Simulation summary

Hf₂Ru₆C [Fm-3m], neutral missing Ru atom (VRu), 36-atom cell, from the pure elements
functional: PET-MAD-S 1.6 (machine-learned potential)
defect formation enthalpy ΔH_f: 1.88 eV

In₃GaTeSe₃ [Pm], free-standing 2D crystal, 2 layers
functional: HSE06+D3(BJ)
theoretical direct gap E_g,dir: 1.862 eV
m_h* (harmonic average over directions): 3.108 mₑ

InGa3Al2As2Sb4 [P1]
functional: MS2
remark: doubtful: it includes the strain energy of another functional's geometry
E_f: -0.22 eV per atom

CrPd3Pt [Cm]
functional: r2SCAN
volumetric mass density: 12.65 g cm⁻³
average nearest-neighbour interatomic distance: 2.734 Å
mean separation ⟨d⟩ between palladium and its 12 closest neighbors: 2.761 Å
mean separation ⟨d⟩ between platinum and its 12 closest neighbors: 2.759 Å

AuCu(101) slab [I4₁/amd], 10.3 Å film
functional: PBEsol
electronic density of states near the Fermi level (within about 0.2 eV): 0.305 states/eV per atom

CoPtCu3 [Cm]
functional: r2SCAN
bulk elastic modulus: 188 GPa

Co₄NiCu(11-20) slab [P3m1], 3.7 Å film
functional: r2SCAN
γ_surf: 2.43 J/m2

Pt₅InGe [P4/mmm], neutral missing Pt atom (VPt) (12-fold site), 28-atom cell, from the pure elements
functional: PET-OMAD-S (machine-learned potential)
defect formation enthalpy ΔH_f: 0.74 eV

TiV₂C [Cmcm]
functional: PBEsol
volume per atom: 11.2 Å^3/atom

Zn₃SeTe₂(010) slab [Cc], 18.8 Å film
functional: PBEsol
VBM depth below vacuum: 5.23 eV

TiGe(001) slab [Cmcm], 16.5 Å film
functional: HSE06
work function Φ: 3.91 eV

In₇NP₆ [Imm2], neutral missing In atom (VIn) (site 4 of 4), 28-atom cell, from the pure elements
functional: LDA
remark: doubtful: it includes the strain energy of another functional's geometry
defect formation enthalpy ΔH_f: 4.21 eV

Ir₄InSe₈ [I-4m2], Rh substitutional on Ir (RhIr), 1 in 8
functional: HSE06
electronic density of states near the Fermi level (within about 0.4 eV): 0.300 states/eV per atom

Rh4Al [I4/m], (110) surface, 16.9 Å film
functional: HISS
theoretical VBM–CBM gap: 0.00 eV

Cd₃Zn₂Se₄Te [Imm2], neutral missing Cd atom (VCd) (next to 2 Se and 2 Te), 30-atom cell
functional: HSE06
theoretical largest energy gap near the Fermi level: 1.472 eV
theoretical energy of the lowest unoccupied state relative to the highest occupied state: 1.472 eV

Ca₂Co₄Ga₅Ge [Cm], close pair
functional: r2SCAN
minimum Ge–Ge separation: 2.588 Å

Rh₂Ni(001) slab [Pmmn], 15.5 Å film
functional: PBEsol
γ_surf: 2.75 J/m2

RuCo₅Ni(11-20) slab [R3m], 3.8 Å film
functional: PBEsol
γ_surf: 2.86 J/m2

Sc₂GeSe₄ [R3m], neutral missing Se atom (VSe) (site 4 of 4), 28-atom cell
functional: HSE06+D3(BJ)
theoretical largest energy gap near the Fermi level: 0.493 eV
theoretical energy of the lowest unoccupied state relative to the highest occupied state: 0.493 eV

Zr₃Co₄Ge₂Si₂ [Immm]
functional: r2SCAN+rVV10
electronic density of states near the Fermi level (within about 0.4 eV): 0.628 states/eV per atom

Na₂MnSnBr₆ [R3], neutral Br on the Sn site (BrSn), 40-atom cell, from the pure elements
functional: PBEsol
defect formation enthalpy ΔH_f: 2.15 eV

TiW₇ [P-4m2], Re substitutional on W (ReW) (site 2 of 3), 1 in 28
functional: r2SCAN
electronic density of states near the Fermi level (within about 0.4 eV): 0.589 states/eV per atom

AgSbTe₂(010) slab [C2/m], 6.5 Å film
functional: HSE06
remark: doubtful
work function Φ: 4.73 eV

PtNi₂Si₄(11-20) slab [R-3m], 5.5 Å film
functional: PBEsol
γ_surf: 1.74 J/m2

K₃ScTa₂O₉ [P-3m1]
functional: PBEsol
c33: 236.8 GPa
c44: 106.5 GPa
Poisson's ratio (Hill): 0.260

CaAs₂ [Pnma]
functional: PBEsol
lowest zone-centre optic mode frequency (negative when imaginary): 53.21 cm⁻¹

VTlF₂(11-20) slab [R-3m], 6.5 Å film
functional: PBEsol
electronic density of states near the Fermi level (within about 0.2 eV): 0.429 states/eV per atom
spin polarization near E_F: 44.96 %
largest local magnetic moment (spin contribution): 2.256 Bohr magnetons

Pd₁₂Ag₃Ge [P4/mmm], neutral missing Pd atom (VPd) (site 1 of 5), 32-atom cell, from the pure elements
functional: MACE-MPA-0 (machine-learned potential)
defect formation enthalpy ΔH_f: 1.17 eV

Ag₃Cu₄(11-20) slab [R-3m], 5.5 Å film
functional: EAM (force field)
γ_surf: 1.11 J/m2

Föppl-structure LiO, Zn substitutional on Li (ZnLi) (site 1 of 2), 1 in 36
functional: vdW-DF-C09
remark: doubtful: the moment doesn't fit the electron count, so bands are partly filled on this k-mesh
net spin magnetic moment per cell: 0.883 Bohr magnetons
largest local magnetic moment (spin contribution): 0.062 Bohr magnetons

NaLa₂RuO₆ [P2₁/c], Mg substitutional on Na (MgNa), 1 in 4
functional: SCAN+rVV10
remark: not the ground state
net spin magnetic moment per cell: 11 Bohr magnetons
largest local magnetic moment (spin contribution): 1.967 Bohr magnetons

CsNa3La2Ru2O12 [P-4m2]
functional: r2SCAN
E_f: -1.80 eV per atom